Calculated properties

Calculations on rhombohedral Sr14Al8Ge3 [#148] with HSE06 hybrid DFT yield a theoretical least direct gap of 0.34 eV. Calculations on Li2Mg(CO3)2 [R-3] with PBE0 yield a theoretical least direct gap of 8.16 eV, a density of 2.56 g/cm³ and an energy above competing phases of 23 meV/atom. With HSE06 hybrid DFT, we obtain for orthorhombic SbO2F [#62] a theoretical least direct gap of 3.34 eV. Calculations on monoclinic CuTi2O5 [#9] with r2SCAN+U yield a theoretical least direct gap of 0.86 eV.